{"formula": "Ag1 In1 P2 Se6", "sg": "P-31c", "case": "point defect Au_Ag, 1 of 4 replaced", "xc": "rVV10", "calculated ε(lowest unoccupied) − ε(highest occupied) [eV]": 0.173}
{"formula": "Ag1 Al3 Ge2 La3", "sg": "P31m", "case": "point defect v_Al^{×}, 27 atoms per supercell, pure elements as reference", "xc": "PBEsol", "E_f [eV]": 1.21}
{"formula": "V3 W1", "sg": "Fm-3m", "xc": "HSE06", "near-Fermi-level density of states (DOS, window half-width ≈ 0.2 eV) [states/eV per atom]": 1.077, "average Fermi velocity [10⁵ m/s]": 5.494}
{"formula": "Hg3 La1 Mg3 Pd6 Sr2", "sg": "F222", "xc": "MS2", "calculated band-gap energy [eV]": 0.00}
{"formula": "Hf2 Se10 Ti1 Zr2", "sg": "P3m1", "case": "point defect Zr_Hf^{×} (site 1 of 2), 45 atoms/cell", "xc": "sX-LDA", "calculated widest band gap in the vicinity of the Fermi level [eV]": 0.501, "calculated ε(lowest unoccupied) − ε(highest occupied) [eV]": 0.501}
{"formula": "Fe2 Ni1 Pt1", "sg": "I4/mmm", "case": "(100) face, t_film = 7.3 Å", "xc": "BEEF-vdW", "near-Fermi-level density of states (DOS, window half-width ≈ 0.2 eV) [states/eV per atom]": 1.065, "spin polarisation in the vicinity of the Fermi level [%]": -66.02, "largest local magnetic moment (spin contribution) [μB]": 3.044}
{"formula": "LiSn3BiTe5", "sg": "R3m", "xc": "N12", "electron band mass [m0]": 0.22}
{"formula": "Cl6 Cs2 Mn1", "sg": "Fm-3m", "case": "(110) face, t_film = 10.7 Å", "xc": "r2SCAN", "ionisation energy [eV]": 7.06}
{"formula": "S3 Sn1 Sr1", "sg": "R-3", "case": "vanadium substituting for Sn, 1 of 6 replaced", "xc": "r2SCAN", "energy of substitution [eV]": -1.14}
{"formula": "Mn3 Nb2 Pt1", "sg": "R-3m", "case": "point defect Pd_Pt, 1 of 4 replaced", "xc": "PBEsol", "near-Fermi-level density of states (DOS, window half-width ≈ 0.4 eV) [states/eV per atom]": 1.094}
{"formula": "HfSn2S3Se3", "sg": "R3", "case": "sheet, 2 layers", "xc": "r²SCAN+D3(BJ)-ATM", "calculated direct gap Eg,dir [eV]": 1.088}
{"formula": "Au1 Mo1 V2", "sg": "P4/mmm", "case": "(110) face, t_film = 11.0 Å", "xc": "r²SCAN+D3(BJ)+SOC", "work function φ [eV]": 4.70}
{"formula": "ordered HfS1.5Se0.5", "sg": "Pm", "case": "two-dimensional crystal, thickness of 4 layers", "xc": "r²SCAN+D3(BJ)", "ionisation energy [eV]": 6.34}
{"formula": "Cu5 Pd2 Rh1", "sg": "I4/mmm", "case": "(100) face, t_film = 3.8 Å", "xc": "r2SCAN", "near-Fermi-level density of states (DOS, window half-width ≈ 0.2 eV) [states/eV per atom]": 0.705}
{"formula": "Ac1 N4 V1 Zn2", "sg": "I-42m", "case": "(100) face, t_film = 13.4 Å", "xc": "HSE06", "calculated direct gap Eg,dir [eV]": 1.729}
{"formula": "Co1 P2 W1", "sg": "P63/mmc", "case": "point defect Al_Co, 1 of 8 replaced", "xc": "SCAN", "remark": "doubtful: it includes the strain energy of another functional's geometry", "energy of substitution [eV]": 1.41}